Simulation summary

1. GaIr2U2 [P4/mbm]: PBEsol+SOC density of states within about 0.2 eV of the Fermi level 2.101 states/eV per atom, largest spin moment on one atom 0.286 μB, largest orbital moment on one atom, in size 0.482 μB
2. ZrNb3AlN5 [Imm2]: GGA-PBEsol density 7.485 g/cm³, mean distance to the nearest neighbour 2.131 Å, lattice constant a 3.000 Å, lattice constant b 4.357 Å, lattice constant c 15.85 Å, mean distance from the Al site to its 6 nearest neighbours 2.072 Å
3. TiCaSeO6 [P-31m]: LAK density of states within about 0.4 eV of the Fermi level 0.409 states/eV per atom, spin polarisation near the Fermi level -52.56 %, largest spin moment on one atom 0.173 μB
4. SrLa2TiO6 [R-3]: r²SCAN elastic constant C13 46.70 GPa, elastic constant C33 180.6 GPa, elastic constant C44 36.31 GPa, Poisson's ratio (Hill average) 0.308, longitudinal speed of sound in a polycrystal 5.502 km/s, transverse speed of sound in a polycrystal 2.895 km/s